First-principles data

When triclinic InV(BF4)F2 [No. 1] is calculated with r²SCAN+U+rVV10, the stiffness matrix element C45 is 0.7 GPa, the stiffness matrix element C46 is 0.0 GPa and the stiffness matrix element C56 is 5.2 GPa.
When monoclinic strontium dioxide [No. 15] is calculated with r2SCAN, the valence-band separation Ev1 − Ev2 is 0.00 eV.